{"compound": "Ge4Se3S", "space_group": "P-1", "system": "interstitial Ru, an ordered alloy", "method": "r2SCAN+rVV10", "remark": "this charge state isn't settled", "nearest-neighbor Ru-Ge distance (charge state 0) [Å]": 2.35}